compound  case  method  result
SiH3 adsorbed on Cu(111)  surface cell area 0.9 nm²  rev-vdW-DF2  work function (1.1 per nm²) 4.87 eV; mean Bader charge per adsorbate (1.1 per nm²) -0.01 e; work function (2.2 per nm²) 4.79 eV; mean Bader charge per adsorbate (2.2 per nm²) -0.02 e; work function (3.3 per nm²) 4.90 eV; mean Bader charge per adsorbate (3.3 per nm²) -0.01 e
O/Ru(10-15) adlayer system with atomic O  surface cell area 1.35 nm²  rev-vdW-DF2  work function (0.7 per nm²) 5.07 eV; mean Bader charge per adsorbate (0.7 per nm²) -0.82 e; work function (3.0 per nm²) 5.48 eV; mean Bader charge per adsorbate (3.0 per nm²) -0.84 e; work function (5.9 per nm²) 5.76 eV; mean Bader charge per adsorbate (5.9 per nm²) -0.83 e
bare Mo(110)  inhibitor layer of 1,3-dimethylimidazol-2-ylidene (bound by IMe → C5H7N2* + ½ H2), 1.54 nm² cell, 0.7 molecules per nm²  r2SCAN+rVV10  work function 3.94 eV